| compound | case | theory | remark | binding energy to the surface (negative if bound) [eV] |
|---|---|---|---|---|
| SiH(NMe2)3 adsorbed on fluorinated α-Al2O3(0001), with 15.3 bridging F per nm² | coverage 0.73 per nm², intact | RPBE-D3//r2SCAN+rVV10 | not checked against measurements | -0.50 |